Calculated properties

With PBEsol, we obtain for SrAg2S2 (I4/mmm) a ρ of 5.959 g/cm³, a ⟨d_NN⟩ of 2.756 Å, a unit cell dimension a of 3.921 Å, a lattice constant c of 13.32 Å and a mean bond length between the Sr site and its 8 nearest neighbours of 3.174 Å.
Calculations on Mg4S2SeTe (I-42m) with r²SCAN yield a ρ of 2.933 g/cm³, a ⟨d_NN⟩ of 2.531 Å, a unit cell dimension a of 5.948 Å, a lattice constant c of 11.78 Å and a mean bond length between the Mg site and its 4 nearest neighbours of 2.571 Å.
With r²SCAN, we obtain for intermetallic MoRuAu (Fmm2, orthorhombic) a ρ of 13.89 g/cm³, a ⟨d_NN⟩ of 2.654 Å and a mean interatomic distance between molybdenum and its 14 nearest neighbouring atoms of 2.912 Å.
Calculations on the gallium indium aluminum nitride GaIn2AlN4 (Cmmm, orthorhombic) with r²SCAN yield a ρ of 7.108 g/cm³, a ⟨d_NN⟩ of 2.086 Å, a unit cell dimension a of 6.254 Å, a length of lattice vector b of 9.175 Å, a lattice constant c of 3.113 Å and a mean bond length between the Ga site and its 6 nearest neighbours of 2.290 Å.
With r²SCAN, we obtain for Rb2TeF4Br2 (I4/mmm, tetragonal) a ρ of 3.559 g/cm³, a ⟨d_NN⟩ of 2.387 Å, a unit cell dimension a of 7.326 Å, a lattice constant c of 9.290 Å and a mean bond length between the Te site and its 4 nearest neighbours of 2.063 Å.
Calculations on MgCdO2 (Pmmn) with r²SCAN yield a ρ of 6.195 g/cm³, a ⟨d_NN⟩ of 2.143 Å, a unit cell dimension a of 3.119 Å, a length of lattice vector b of 4.513 Å, a lattice constant c of 6.426 Å and a mean bond length between the Cd site and its 6 nearest neighbours of 2.334 Å.
Calculations on intermetallic MoPt4 (I4/m, tetragonal) with r²SCAN yield a ρ of 19.16 g/cm³, a ⟨d_NN⟩ of 2.743 Å, a unit cell dimension a of 6.237 Å, a lattice constant c of 3.905 Å and a mean bond length between the Pt site and its 12 nearest neighbours of 2.783 Å.
With PBEsol, we obtain for MoTiCN (P2/m, monoclinic) a ρ of 7.234 g/cm³, a ⟨d_NN⟩ of 2.119 Å, a unit cell dimension a of 5.219 Å, a length of lattice vector b of 3.013 Å, a lattice constant c of 5.258 Å and an angle β between the conventional lattice vectors a and c of 109.4 deg.
Calculations on In3Al3As2N3Sb (Cm, monoclinic) with r²SCAN yield a ρ of 5.315 g/cm³, a ⟨d_NN⟩ of 2.151 Å, a unit cell dimension a of 12.70 Å, a length of lattice vector b of 3.727 Å, a lattice constant c of 10.83 Å and an angle β between the conventional lattice vectors a and c of 115.7 deg.
With r2SCAN+rVV10, we obtain for Ge2SSe2Te (P3m1, trigonal) a ρ of 5.509 g/cm³, a ⟨d_NN⟩ of 2.566 Å, a unit cell dimension a of 3.573 Å, a lattice constant c of 12.62 Å and a mean bond length between the Ge site and its 6 nearest neighbours of 2.600 Å.
Calculations on Mg2PbSiP4 (I-4, tetragonal) with HSE06 yield a ρ of 3.613 g/cm³, a ⟨d_NN⟩ of 2.370 Å, a unit cell dimension a of 5.820 Å, a lattice constant c of 11.07 Å and a mean bond length between the Pb site and its 4 nearest neighbours of 2.596 Å.
With r²SCAN, we obtain for Ba2Y2Ag2S4TeSe (Amm2, orthorhombic) a ρ of 5.110 g/cm³, a ⟨d_NN⟩ of 2.717 Å, a unit cell dimension a of 10.89 Å, a length of lattice vector b of 4.172 Å, a lattice constant c of 14.35 Å and a mean interatomic distance between selenium and its 6 nearest neighbouring atoms of 2.940 Å.